DFT results

La2Pd3IrSn4 [P4mm] | DFT-PBE | ρ: 9.129 g/cm^3 | average nearest-neighbor distance: 2.822 angstrom | cell parameter a: 4.635 angstrom | unit-cell parameter c: 10.70 angstrom | average first-shell bond length around the Sn site: 2.683 angstrom
Te$_2$SeO$_9$ [P$\bar{3}$m1] | DFT-PBE | ρ: 4.856 g/cm^3 | average nearest-neighbor distance: 1.868 angstrom | cell parameter a: 5.361 angstrom | unit-cell parameter c: 6.568 angstrom | ⟨d$_{NN}$⟩ (Se site, 6-fold coordination): 1.833 angstrom
MgGeZn2O4 [Cm] | DFT-PBEsol | ρ: 4.948 g/cm^3 | average nearest-neighbor distance: 1.939 angstrom | cell parameter a: 11.86 angstrom | lattice parameter b: 3.269 angstrom | unit-cell parameter c: 5.529 angstrom | lattice parameter β (conventional cell): 114.0 degrees
GePN$_3$ [Amm2] | DFT-PBE | ρ: 3.995 g/cm^3 | average nearest-neighbor distance: 1.696 angstrom | cell parameter a: 2.850 angstrom | lattice parameter b: 5.258 angstrom | unit-cell parameter c: 8.078 angstrom | ⟨d$_{NN}$⟩ (Ge site, 5-fold coordination): 1.927 angstrom
K2Na2OCl2 [I4/mmm] | DFT-PBEsol | ρ: 1.937 g/cm^3 | average nearest-neighbor distance: 2.425 angstrom | cell parameter a: 5.134 angstrom | unit-cell parameter c: 13.73 angstrom | average first-shell bond length around the Cl site: 2.629 angstrom
ScN [P6$_3$/mmc], initial symmetry P63/mmc | DFT-PBE | ρ: 4.224 g/cm^3 | average nearest-neighbor distance: 2.265 angstrom | cell parameter a: 3.134 angstrom | unit-cell parameter c: 5.451 angstrom | min. NN distance for Sc: 2.265 angstrom; vs experiment: ScN (phase not stated): density 4.21 g/cm³ (theoretical density, cubic)
YInAlN$_3$ [P$\bar{3}$m1], ordered P$\bar{3}$m1 structure with 33% unlike-atom pairs | DFT-PBE | ρ: 6.242 g/cm^3 | average nearest-neighbor distance: 2.262 angstrom | cell parameter a: 3.263 angstrom | unit-cell parameter c: 15.73 angstrom
Co$_3$NiGe$_2$Si$_2$ [Pm] | DFT-PBEsol | ρ: 7.460 g/cm^3 | average nearest-neighbor distance: 2.280 angstrom | cell parameter a: 5.221 angstrom | lattice parameter b: 3.152 angstrom | unit-cell parameter c: 5.909 angstrom | lattice parameter β (conventional cell): 90.00 degrees
ScCu2AlO4 [P-3m1] | DFT-PBEsol | ρ: 4.842 g/cm^3 | average nearest-neighbor distance: 1.878 angstrom | cell parameter a: 3.028 angstrom | unit-cell parameter c: 11.36 angstrom | ⟨d$_{NN}$⟩ (Al site, 6-fold coordination): 1.973 angstrom
Co$_3$RuSi$_8$ [Pmmm] | DFT-PBEsol | ρ: 5.322 g/cm^3 | average nearest-neighbor distance: 2.313 angstrom | cell parameter a: 3.773 angstrom | lattice parameter b: 5.523 angstrom | unit-cell parameter c: 7.526 angstrom | ⟨d$_{NN}$⟩ (Ru site, 8-fold coordination): 2.423 angstrom
Al$_2$Ag$_3$In$_3$ [P$\bar{6}$m2] | DFT-PBE | ρ: 7.052 g/cm^3 | average nearest-neighbor distance: 2.884 angstrom | cell parameter a: 6.630 angstrom | unit-cell parameter c: 4.466 angstrom | ⟨d$_{NN}$⟩ (Al site, 12-fold coordination): 3.101 angstrom
PtCoGeSi [Pmn2$_1$] | DFT-PBE | ρ: 10.29 g/cm^3 | average nearest-neighbor distance: 2.400 angstrom | cell parameter a: 3.508 angstrom | lattice parameter b: 5.412 angstrom | unit-cell parameter c: 6.033 angstrom | ⟨d$_{NN}$⟩ (Co site, 10-fold coordination): 2.626 angstrom
Bi$_4$PO$_4$I [C2/m] | DFT-PBE | ρ: 8.540 g/cm^3 | average nearest-neighbor distance: 2.425 angstrom | cell parameter a: 12.96 angstrom | lattice parameter b: 3.907 angstrom | unit-cell parameter c: 8.367 angstrom | lattice parameter β (conventional cell): 103.9 degrees
BaReBi$_2$ [I$\bar{4}$m2] | DFT-PBE | ρ: 9.983 g/cm^3 | average nearest-neighbor distance: 3.067 angstrom | cell parameter a: 4.453 angstrom | unit-cell parameter c: 24.88 angstrom | ⟨d$_{NN}$⟩ (Re site, 4-fold coordination): 2.792 angstrom
GePtS$_2$Se$_2$ [P2/m] | rVV10 | ρ: 6.337 g/cm^3 | average nearest-neighbor distance: 2.483 angstrom | cell parameter a: 5.548 angstrom | lattice parameter b: 3.670 angstrom | unit-cell parameter c: 6.303 angstrom | lattice parameter β (conventional cell): 90.30 degrees
Tl$_3$SbTe$_3$ [R3m] | DFT-PBE | ρ: 7.014 g/cm^3 | average nearest-neighbor distance: 3.068 angstrom | cell parameter a: 11.14 angstrom | unit-cell parameter c: 7.390 angstrom | average first-shell bond length around the Te site: 2.831 angstrom